First-principles data

Within LDA, GeSi5 (space group P2/m, No. 10) (pressurized to 3 GPa) (remark: without LO-TO splitting) is found to have a highest zone-center phonon of 529 cm-1.
Within MACE-MPA-0 (machine-learned potential), MnCoF4 (space group Cmm2) (+1.6% uniaxial strain along [010], other dimensions held) is found to have an energy relative to the unstrained cell of 1.558 meV/atom and a uniaxial stress, positive in tension of 2.310 GPa.
O4SnZr (space group C2, No. 5) was studied in MACE-MPA-0+D3(BJ) (machine-learned potential), where its volume equals 23.1 Å³/atom.
Within PW91, Al2HfO6Pb (space group P4/mmm, No. 123) is found to have a calculated smallest direct gap of 3.119 eV.
Within PBE, As3In4P (space group Cmm2, No. 35) (+3.6% biaxial strain parallel to (100)) is found to have a lattice constant a of 8.496 Å, a lattice constant b of 17.95 Å, a lattice constant c of 6.347 Å, a density of 4.906 g/cm³, a mean distance to the nearest neighbour of 2.665 Å and a shortest distance from As to its first shell of neighbours of 2.689 Å.
Within LDA, Ge2PbSi (space group P-4m2, No. 115) is found to have a volume of 24.5 Å³/atom.
Ge2IrNiPd2 (space group P-4m2, No. 115) (uniaxial strain ε = +0.8% along [001]) was studied in LDA, where its density of states within about 0.2 eV of the Fermi level equals 0.391 states/eV per atom.
Within PBE0, cubic barium metatitanate is found to have a calculated smallest direct gap of 3.942 eV. Experimentally, it has a band gap of 3.41 eV (thermal gap from high-temperature equilibrium conductivity (above 600 C), conductivity minimum vs PO2).